According to PBE, In2GaSb3 in I-4m2, no. 119 has a volume of 34.3 Å³/atom.
At the PBEsol level, NbNiCu2 in F-43m, no. 216 shows a density of states within about 0.2 eV of the Fermi level of 0.916 states/eV per atom and a mean Fermi velocity of 2.506 10⁵ m/s.